Simulation summary

## ZnGa2SnN4 [Pna21]
DFT (r2SCAN) results
volume: 12.3 A^3/atom

## Sr4Rh2Se5F4 [Pc], no spin
DFT (r2SCAN) results
formation energy per atom: -2.37 eV per atom

## CuSc3O5 [P21/m]
DFT (r2SCAN) results
ρ: 4.46 g/cm^3
energy of cohesion: 6.58 eV per atom

## Ce2Fe3Ni [R-3m]
r²SCAN+rVV10 results
volume: 15.8 A^3/atom

## Zn3SnSe5 [P3m1]
r²SCAN+rVV10 results
formation energy per atom: -0.68 eV per atom

## FeRu4AlB2 [P-6m2]
DFT (r2SCAN) results
G-modulus: 128 GPa
modulus of elasticity: 327 GPa

## Zr2SiO6 [P2/c]
DFT (r2SCAN) results
ρ: 4.72 g/cm^3
formation energy with respect to competing phases: 46 meV atom⁻¹
energy of cohesion: 7.16 eV per atom

## AgAuBr3 [C2/m]
hybrid DFT (HSE06) results
calculated electronic band gap: 1.25 eV